When Sn-119 Mossbauer data on Au3Sn2Bi2 [No. 12] is calculated with r²SCAN+rVV10, the isomer shift against CaSnO3 or SnO2 (Sn) is 2.34 mm/s, the quadrupole splitting (Sn) is -0.75 mm/s, the field gradient Vzz (Sn) is 9.04 ×10²¹ V/m² and the field gradient's asymmetry (Sn) is 0.08. When Sn-119 Mossbauer data on Y4SnTe2Se [No. 10] is calculated with r²SCAN+rVV10, the isomer shift against CaSnO3 or SnO2 (Sn) is 1.86 mm/s, the quadrupole splitting (Sn) is -0.07 mm/s, the field gradient Vzz (Sn) is 0.81 ×10²¹ V/m² and the field gradient's asymmetry (Sn) is 0.70. When the 119Sn Mössbauer spectrum of Ca2RhSnGe [C2/m] is calculated with DFT (r2SCAN), the isomer shift against CaSnO3 or SnO2 (Sn) is 1.91 mm/s, the quadrupole splitting (Sn) is -1.00 mm/s, the field gradient Vzz (Sn) is 12.0 ×10²¹ V/m² and the field gradient's asymmetry (Sn) is 0.20. When the 119Sn Mössbauer spectrum of CsAgSnCl6 [P312] is calculated with r²SCAN+rVV10, the isomer shift against CaSnO3 or SnO2 (Sn) is 0.69 mm/s, the quadrupole splitting (Sn) is 0.03 mm/s, the field gradient Vzz (Sn) is -0.34 ×10²¹ V/m² and the field gradient's asymmetry (Sn) is 0.00. We ran DFT (r2SCAN) on Sn-119 Mossbauer data on MgSn [No. 12] and found that its isomer shift against CaSnO3 or SnO2 (Sn) is 2.36 mm/s, its quadrupole splitting (Sn) is 1.16 mm/s, its field gradient Vzz (Sn) is -13.5 ×10²¹ V/m² and its field gradient's asymmetry (Sn) is 0.50. We ran DFT (r2SCAN) on Sn-119 Mossbauer data on FeSn3Se [No. 221] and found that its isomer shift against CaSnO3 or SnO2 (Sn) is 2.67 mm/s, its quadrupole splitting (Sn) is 4.91 mm/s, its field gradient Vzz (Sn) is -59.3 ×10²¹ V/m² and its field gradient's asymmetry (Sn) is 0.00. When Sn-119 Mossbauer data on Heusler HoPd2Sn is calculated with DFT (r2SCAN), the isomer shift against CaSnO3 or SnO2 (Sn) is 1.55 mm/s and the quadrupole splitting (Sn) is 0.00 mm/s. When the 119Sn Mössbauer spectrum of La6SnP2Te3 [C2/m] is calculated with r²SCAN+rVV10, the isomer shift against CaSnO3 or SnO2 (Sn) is 2.01 mm/s, the quadrupole splitting (Sn) is -0.14 mm/s, the field gradient Vzz (Sn) is 1.67 ×10²¹ V/m² and the field gradient's asymmetry (Sn) is 0.36.